First-principles data

Calculations on NH2-covered Al-terminated Ni2Al3(10-11) (surface cell area 1.21 nm²) with rev-vdW-DF2 yield a work function (0.8 per nm²) of 3.59 eV, a mean Bader charge per adsorbate (0.8 per nm²) of -0.87 e, a work function (4.1 per nm²) of 2.82 eV, a mean Bader charge per adsorbate (4.1 per nm²) of -0.89 e, a work function (5.8 per nm²) of 2.67 eV and a mean Bader charge per adsorbate (5.8 per nm²) of -0.89 e.

Calculations on an O vacancy with added N near the interface of amorphous Al2O3 on monolayer MoS2 (1.5 Å into the a-Al2O3 from interface 1) with HSE06+D3(BJ) (remark: one site in one model; includes a wider rearrangement of the stack; its depth differs with its charge; this method missed its lab check) yield a transition level above valence band of monolayer MoS2 (+1/0) of 1.22 eV.

Calculations on interstitial Mo in amorphous Y2O3 (averaged over the lowest-energy site in each cell) with PBEsol on r2SCAN geometries (remark: not checked against measurements; a learned potential made the glass; this method may prefer other sites; an electronic state is unsure) yield a transition level above valence band (+2/+1) of 2.77 eV.

With CCSD(T)//ωB97X-D3(BJ), we obtain for the gas-phase dissociation NbF4(NHMe) → NbF3(NHMe) + F (remark: not checked against measurements) a bond dissociation energy at 0 K of 5.45 eV.

Calculations on the HCOO adsorbate on Mo(110) precovered with ethylcyclopentadienyl at an areal density of 2.3 nm⁻² (surface cell area 1.75 nm²) with r2SCAN+rVV10//rev-vdW-DF2 (remark: the same calculation in rev-vdW-DF2 missed its lab check on clean surfaces; the clean surface's cell may differ in width) yield a change in adsorption energy from the clean surface (positive if weaker) of 0.02 eV.

Calculations on the aqueous cleavage of the Sc-O bond of Sc(OH)F(H2O)-OSc(OH)2(H2O) (a cluster model of Sc2O3) by F⁻ (3 further explicit waters, etchant at 1 mol/L, an alternative to the lowest path found, a path on which the metal first binds the new group) with PBE0-D3(BJ)/SMD//B3LYP-D4 (remark: this method missed its lab check; the metal has fewer neighbors than in many solids, so may react far more easily than its film; the metal may hold too few waters; ωB97M-V's barriers on metals are below measured ones; forms with a further bridge, which can be much lower, were left out) yield a Gibbs energy barrier at 25 °C (largest rise from the reactants or any minimum reached first) of 39.8 kJ/mol.

With G0W0@ωB97X-D3(BJ)//ωB97X-D3(BJ), we obtain for gaseous Sb(SH) (name: (sulfanyl)antimony) (remark: not checked against measurements) a binding energy of occupied level 1 (counted from the highest, with levels of like energy grouped) of 8.0 eV, a binding energy of occupied level 2 (counted from the highest, with levels of like energy grouped) of 8.7 eV, a binding energy of occupied level 3 (counted from the highest, with levels of like energy grouped) of 10.0 eV, a binding energy of occupied level 4 (counted from the highest, with levels of like energy grouped) of 10.7 eV, a binding energy of occupied level 5 (counted from the highest, with levels of like energy grouped) of 11.1 eV and a binding energy of occupied level 6 (counted from the highest, with levels of like energy grouped) of 13.7 eV.

With HISS, we obtain for N on As's site next to interstitial H in zinc-blende GaAs in F-43m (net spin 1 μB at charge 0 and 0 μB at charge -1, in a metastable form at charge 0) (remark: this method missed its lab check) a transition level above valence band (0/-1) of 1.00 eV and a transition level below conduction band (0/-1) of 0.72 eV.

With rev-vdW-DF2, we obtain for the reaction HI* → H* + I* on Ru(0001) precovered with 1.9 (MeCp) per nm² (surface cell area 1.59 nm²) a I-H distance in the transition state (breaking bond) of 1.81 Å, a magnitude of the transition state's imaginary frequency (rigid slab) of 461 cm-1, a net Bader charge on the adsorbate in the transition state of -0.05 e and a zero-point correction to the forward barrier of -0.02 eV.

With r2SCAN + T-matrix, we obtain for Br_Ge in alpha-Ge (in the q = +1 charge state) (remark: not checked against measurements; rough, as its electronic state depends on the k-points; rough, as an atom is too loosely held to be harmonic) a lowest resonant phonon-scattering frequency (sharp or broad, from the scattering phase shifts) of 1.3 THz.

Calculations on Hf adatom at a close-packed Ir(100) step with r2SCAN+rVV10 yield a distance to the nearest Ir atom (at the step's foot) of 2.59 Å, a Bader charge (at the step's foot) of 1.67 e and a magnitude of its Hirshfeld spin moment (at the step's foot) of 0.00 μB.

Calculations on adsorbed OH on the Al/Ru-terminated (110) surface of RuAl (surface cell area 1.01 nm²) with optB88-vdW//rev-vdW-DF2 (remark: not checked against measurements; the surface itself rearranges; at best metastable in rev-vdW-DF2; lies above a mixture of thinner and denser layers in rev-vdW-DF2) yield a mean formation energy per adsorbate (11.8 per nm², against H2O(g) and H2(g)) of -0.75 eV.

Calculations on initially bare 4H-SiC(11-20), after adsorbing 7.5 O per nm² (1.07 nm² cell) with r2SCAN+rVV10 (remark: a rebuilt layer, which a real surface needn't reach; this method missed its lab check on level shifts) yield a shift of the vacuum level from the unmodified surface (against the potential deep in the slab) of 0.49 eV.

Calculations on Li_Al in Al8SbAs7 in F-43m (ordered alloy, 16e site, 4 As neighbours at a mean 2.48 Å) with HSE06 hybrid DFT (remark: a further charge may be stable) yield a highest stable charge of 0.00 e and a lowest stable charge of -2 e.

With r2SCAN+rVV10, we obtain for a shorted capacitor of wurtzite Al0.67Sc0.33N (0001) on Ti-ended TiN(111) and under W(110) (8 cation planes thick, ordered alloy with zigzag chains of the rarer cation, rock-salt TiN and bcc W strained to fit the film, abrupt single-domain model, polarized toward the top interface, at the interface that the polarization points away from) (remark: not checked against measurements; the bottom electrode is strained by up to 5.6%) a distance from the film's outermost cations to the electrode's first plane of 2.46 Å, a buckling of the electrode's first plane of 0.10 Å, a Bader charge of the nearer half of the electrode of 5.88 e/nm², a mean Bader charge of the film's outermost N of -2.18 e and a greatest height of the film's N beyond its outermost cations of 0.86 Å.

Calculations on an O atom (bonded to 3 Ga; 2.46 Å from the defect) at interstitial H (charge -1; as H on metal; nearest metals Ga at 1.6 Å, Ga at 1.9 Å, Ga at 2.9 Å, Ga at 3.0 Å and Ga at 3.4 Å) in a-Ga2O3 with r2SCAN meta-GGA (remark: such values missed their lab check; a learned potential made the glass; usually not the lowest form at this charge; includes a lasting rearrangement of the glass) yield a quadrupole coupling C_Q of ¹⁷O of 5.66 MHz and a field-gradient asymmetry η of 0.31.

Calculations on a P_Ge-P_Si pair in zincblende SiGe (an ordered alloy, charge +1, C3v symmetry, local vibrational mode: the only one, 2-fold degenerate) with r2SCAN meta-GGA yield a share of the mode's kinetic energy (on the defect's P nearest to Si) of 0.41, a share of the mode's kinetic energy (on a Si 2.30 Å from the defect's P, the highest in share of 3 such) of 0.16, a share of the mode's kinetic energy (on a Si 2.30 Å from the defect's P, the 2nd highest in share of 3 such) of 0.16 and a share of the mode's kinetic energy (on a Si 2.30 Å from the defect's P, the 3rd highest in share of 3 such) of 0.16.

With r2SCAN meta-GGA, we obtain for a free-standing 1.04 nm thick (111) film of AuAl2 in Fm-3m (9-atomic-layer slab, both surfaces Al-terminated, unrelaxed spacing of 0.87 Å to the subsurface Au layer, T = 300 K, transport along [1-21]) (remark: not checked against measurements) a ballistic conductance per width (Fermi level shifted by -0.2 eV) of 9.80 G₀/nm, a ballistic conductance per width (Fermi level shifted by -0.1 eV) of 9.06 G₀/nm, a ballistic conductance per width (Fermi level shifted by +0.1 eV) of 9.10 G₀/nm and a ballistic conductance per width (Fermi level shifted by +0.2 eV) of 7.41 G₀/nm.

With HSE06 ΔSCF on r2SCAN+rVV10 geometries, we obtain for an N atom (in C4H13N2Si; bonded to 2 C and Si, and to Zr of the surface) of the adsorbed product of the step O-H* + SiH(NMe2)3 → O-SiH(NMe2)2* + HNMe2 on hydroxylated monoclinic ZrO2(-111) surface (4.5 bridging OH/nm²) (surface coverage 0.75 nm⁻²) (remark: its lab check passed, but had no case like this; the product may have lower forms) a core-level N 1s binding energy (from the vacuum level of the adsorbate-free surface, calibrated to one measured line) of 403.87 eV.

With r2SCAN meta-GGA, we obtain for diffusion of the interstitial N along the coincidence interface of Al3Sc(111) with N-terminated WC-type TaN(0001) (matched at 1:4 surface cells, rotated by 0°, TaN strained by -1.6% and -1.6%) (remark: this method missed its lab check; an idealized interface) a migration barrier (along [10-1]) of 0.56 eV, a migration barrier (along [-12-1]) of 0.56 eV, a migration barrier in the easiest direction minus the bulk's of -0.50 eV and a migration barrier in the easiest direction minus the bulk's, plus the segregation energy of -0.84 eV.

With HSE06 hybrid DFT, we obtain for Si_i in GeAsSe in Pnna (chemical potentials referenced to the elemental phases) (remark: a lower state may be missing; not checked against measurements) a formation energy with Fermi level at valence band top (charge +4) of 0.30 eV, a formation energy with Fermi level at valence band top (charge +2) of 0.47 eV and a formation energy with Fermi level at valence band top (charge -2) of 5.68 eV.

With RPBE//rev-vdW-DF2, we obtain for CH2* + NH* formation from CH2NH* on the (210) plane of HfSi with a terminating Si layer (unit cell edges b < c < a) an activation barrier from the adsorbed reactant of 1.36 eV and an energy of the transition state relative to the gas-phase reactant of 0.31 eV.

Calculations on Si self-diffusion along the Σ5 (001) twist grain boundary in diamond-cubic Si (charge 0) with DD-PBE0 (remark: not checked against measurements) yield an activation energy including any defect formation (along [310]) of 3.24 eV and an activation energy including any defect formation (along [-130]) of 3.37 eV.

Calculations on SiCl3OCH(CH2N(CH3)2)(CH3) on Ni/Si-terminated NiSi (010) in the b < a < c axis setting with r2SCAN+rVV10//rev-vdW-DF2 (remark: the same calculation in rev-vdW-DF2 missed its lab check on binding energies; the surface itself rearranges) yield a harmonic free energy of adsorption at 10 Pa (200 °C) of -0.15 eV, a harmonic free energy of adsorption at 10 Pa (300 °C) of 0.15 eV and a harmonic free energy of adsorption at 10 Pa (400 °C) of 0.44 eV.

Calculations on the antipolar Pbca phase of ZrO2 with 6.25% cation-site Al and 3.12% anion-site Cl substitution (zero stress, one Zr30Al2O62Cl2 special quasirandom structure (SQS)) with r2SCAN meta-GGA (remark: not checked against measurements) yield a shortest edge of the pseudocubic cell of 5.040 Å, a middle edge of the pseudocubic cell of 5.117 Å and a longest edge of the pseudocubic cell of 5.294 Å.

Calculations on a shorted capacitor of monoclinic (P21/c) ZrO2 (001) between RuAl(110) electrodes (8 cation planes thick, clamped to the polar phase's lattice, twofold axis a along the polar phase's long axis, CsCl-type RuAl strained to fit the film, abrupt single-domain model) with LDA on r2SCAN+rVV10 geometries (remark: not checked against measurements) yield an out-of-plane electric field in the film (magnitude) of 0.5 MV/cm.

With HISS, we obtain for O_C in C in Fd-3m (overall spin moment 0 μB when the defect charge is 0, 1 μB when it is -1) (remark: the spin is unsure; may be a broken-symmetry spin state) a mass-weighted displacement ΔQ between the charge states (0/-1) of 0.72 amu^½ Å and a largest displacement of an atom between the charge states (0/-1) of 0.16 Å.

With HSE06 hybrid DFT, we obtain for interstitial Pd in tetragonal PbTiO3 in P4mm (remark: a lower state may be missing; a further charge may be stable; a charge may not be stable; this method missed its lab check) a highest stable charge of 2 e.

Calculations on Si-Ge bond oxidation by H2O2 + HCl in water (SiGe, cluster model SiH3-GeH3) (+3 explicit H2O, [preassociated etchant] = 1 M, one-step oxidation) with r2SCAN-D4/SMD//B3LYP-D4 (remark: this method missed its lab check; ωB97M-V's barriers for Ge and SiGe are far above those from measured etch rates) yield a Gibbs energy barrier at 25 °C (largest rise from the reactants or any minimum reached first) of 97.5 kJ/mol and a log10 of the Eyring rate per bond in s⁻¹ (25 °C, 1 mol/L of preassociated etchant) of -4.3.

With r2SCAN meta-GGA, we obtain for an O atom (bonded to 4 In; 2.61 Å from the defect) at an O vacancy with one H 4.3 Å away (charge -1; as H on metal; the missing O was bonded to 2 In and 1 Ga; the metals nearest to the vacant site are In at 1.8 Å, In at 2.0 Å, In at 2.2 Å, In at 2.3 Å and In at 3.8 Å) in amorphous indium-gallium oxide (2:1 In:Ga) (remark: such values missed their lab check; a learned potential made the glass; it may ionize in a larger cell; metals trap two of the electrons, and in HSE06 such forms are almost never as stable as charge +1) a quadrupole coupling C_Q of ¹⁷O of 3.24 MHz and a field-gradient asymmetry η of 0.36.

With r2SCAN meta-GGA, we obtain for a V_O-V_Si pair in Si2N2O in Cmc21 (most favourable atomic arrangement for each defect charge) (remark: the spin is unsure; not checked against measurements) a transition level above valence band (0/-1) of 1.72 eV, a pressure coefficient of the transition level's height above the valence band (0/-1) of 26 meV/GPa and a pressure coefficient of the transition level's depth below the conduction band (0/-1) of 40 meV/GPa.

Calculations on the gas-phase silylation NiCp(NO) + SiH4 → Ni(SiH3)(NO) + CpH with ωB97X-D3(BJ) (remark: spin-contaminated) yield a reaction entropy at 298 K and 1 bar of 67.8 J/(mol K) and a zero-point contribution to the reaction enthalpy of 1.4 kJ/mol.